## S occupying Sc sites at the coincidence-lattice interface of Al3Sc(111) against Ta-terminated TaN(0001) (WC structure), solute in place of Sc, 0.6 Å away from the interface plane, areal density one solute per 0.87 nm², 1:4 cell matching, rotation angle 0°, TaN in-plane strains of -1.6% and -1.6%
r2SCAN meta-GGA results
remark: not checked against measurements; an idealized interface, with no sites tried inside the TaN
ΔE_seg from a substitutional site in bulk Al3Sc (negative = attractive): -1.47 eV

## gas-phase reaction GeMe3(iBu) → GeMe3 + iBu
ωB97M(2)//PBE0-D3(BJ) results
bond dissociation enthalpy, ΔH_298: 331.5 kJ mol⁻¹

## crystalline Fe(C5H5)2, molecular crystal, SG P21/c, 2 f.u./primitive cell
r²SCAN-D4//rev-vdW-DF2 results
remark: the same calculation in rev-vdW-DF2 missed its lab check on differences between like compounds; melting and decomposition are ignored; this method overstates metal-organics' vapor pressures, on average over tenfold
log10 of the vapor pressure in Pa at 0 °C: 1.5
log10 of the vapor pressure in Pa at 25 °C: 2.5
log10 of the vapor pressure in Pa at 50 °C: 3.4
log10 of the vapor pressure in Pa at 100 °C: 4.8
subl. temp. (VP = 1 mmHg): 289 K

## H/Si(100)-(2×1) (1 ML, one H per dimer atom), O atom (in C5H9O2; bonded to C, and to Si of the surface; accepting an H bond from O) of reacted acetylacetone (enol) (turned into C5H9O2 (with H from the slab, on Si)), adsorption density 0.85 nm⁻²
HSE06 ΔSCF on r²SCAN+rVV10 geometries results
remark: not checked against measurements; other products may be lower
chemical shift ΔE_b of the O 1s photoelectron line against C-bonded O in acetylacetone vapour: -0.91 eV

## reaction Ru(MeCp)2(g) + 12 NH3(g) → Ru(s) + 12 HCN(g) + 19 H2(g)
ωB97M(2) with measured sublimation enthalpies results
remark: the same calculation in ωB97M-V missed its lab check
Δ_rH(298 K): 21.53 eV

## underdense amorphous InGaZnO4 of density 4.75 g/cm³, O atom (bonded to 3 In at 2.03 to 2.15 Å), quenched, defect-free, sample ID 6
HSE06 on r²SCAN geometries results
remark: such values missed their lab check; a learned potential made the glass
¹⁷O quadrupole coupling constant (C_Q): 6.20 MHz

## free-standing (0001) film of 4 cation layers cut from hexagonal (P-3m1) La2O3, indices based on a 3.9 × 3.9 × 6.1 Å unit cell, 2×2 supercell, coverage of 5 H2O per 53 Å² on each side
one-shot HSE06 on r²SCAN+rVV10 orbitals and geometries results
remark: not checked against measurements; the film left that phase as it relaxed, and what it became depends on the search; the phase may yet survive in DFT; sensitive to the arrangement of H; the k-mesh can miss a band edge
average ionization potential of the two surfaces: 6.04 eV
E_vac − E_CBM averaged over both faces: 0.94 eV
computed band gap (counting any surface states): 5.09 eV

## Si adatom on a freestanding 2H-WS2 monolayer
HSE06 hybrid DFT results
remark: such sites, shapes and spins missed their lab check
total magnetic moment (spin only) in charge state -1: 1 μ_B
nearest-neighbor Si–S distance in charge state -1: 2.11 angstrom
height of the Si atom above the outermost atomic plane (q = -1): 2.16 angstrom
Bader charge of Si for the defect in charge state -1: 0.40 e

## O vacancy near the interface between amorphous HfO2 and monolayer WSe2, HfO2 on top, depth in a-HfO2 = 2.0 Å, relative to interface 1
TASK results
remark: one site in one model; one charge is only metastable; the same calculation in HSE06 missed its lab check
(+1/0) charge transition level above the VBM of monolayer WSe2: 1.75 eV

## amorphous TiO2 with 4.1 OH per nm², dimethylbis(methylcyclopentadienyl)hafnium adsorbed, 1.46 nm² cell
transition-state theory on ωB97M-V//r²SCAN+rVV10 results
remark: not checked against measurements; one patch of a glass that a learned potential made
Arrhenius activation energy of molecular desorption at 250 °C: 1.19 eV
log10 of the first-order rate constant for molecular desorption in s⁻¹ at 150 °C: 4.0
log10 of the first-order rate constant for molecular desorption in s⁻¹ at 250 °C: 6.8
log10 of the first-order rate constant for molecular desorption in s⁻¹ at 350 °C: 8.6
log10 of the first-order rate constant for molecular desorption in s⁻¹ at 450 °C: 9.9

## the aqueous cleavage of the Si-Cl bond of SiH2(SiH3)-Cl (a cluster model of silicon after a halogen's etch) by OH⁻, 3 further explicit waters, etchant at 1 mol/L, direct path with no adduct
ωB97M-V/C-PCM//B3LYP-D4 results
remark: this method missed its lab check
free energy of the pre-reaction complex with respect to the isolated reactants at 25 °C: 33.6 kJ mol⁻¹
relative Gibbs energy of the post-reaction complex (25 °C, separated reactants as zero): -97.2 kJ mol⁻¹

## hexagonal wurtzite ZnO having Li on 8.33% of its cation sites and compensating vacancies on 4.17% of its O sites, fully relaxed Zn44Li4O46 supercell, one special quasi-random structure
DFT-LDA results
remark: not checked against measurements
lattice constant a: 3.190 angstrom
lattice constant c: 5.160 angstrom